DFT results

[r2SCAN] Hf₃Ni₄Sb₄ in I4̄2m, no. 121: E_f = -0.67 eV per atom
[HSE06 with spin-orbit coupling where it matters, at 300 K] Ag₂GeTe₂S in Cmc2₁, no. 36: HSE06 hole DOS mass = 1.67 m_0
[r2SCAN] TaS₂Br₂ in Fddd, no. 70: volume per atom = 24.8 Å^3/atom
[r2SCAN] GdY2In3O9 in P63cm: volume per atom = 14.1 Å^3/atom
[r2SCAN] Zn₃Si₅C₂N₆ in I4̄3m, no. 217: E_f = -0.75 eV per atom
[r2SCAN] NaMgAlH₆ in P3̄1c, no. 163: magnetic moment per atom = 0.00 μB/atom
[r2SCAN+U ΔSCF, scaled to measurement] Ba₃HfO₅ in I4/mcm, no. 140 (remark: in a strongly distorted host): estimated lowest 4f→5d absorption energy of Ce³⁺ = 2.99 eV
[PBEsol] SrMgRuSi₂ in P4/nmm, no. 129: volume per atom = 19.3 Å^3/atom
[r2SCAN] Ba₄Zr₁₅N₂₀ in P1̄, no. 2: mass per unit volume = 6.64 g/cm³, cohesive energy per atom = 6.58 eV per atom, N(E_F) = 0.255 per eV per atom
[r2SCAN] Ni₃RhPt₂ in C2/m, no. 12, (001) surface plane, slab: large: E_ad of O using r²SCAN = 0.94 eV
[r2SCAN+rVV10] NiCrP₂S₆ in P2₁, no. 4, (010) surface plane: γ_surf = 0.15 J m⁻²
[r2SCAN] Co₂FeSi in F4̄3m, no. 216: mass per unit volume = 7.71 g/cm³, formation energy with respect to competing phases = 226 meV/atom, cohesive energy per atom = 4.89 eV per atom, N(E_F) = 0.61 per eV per atom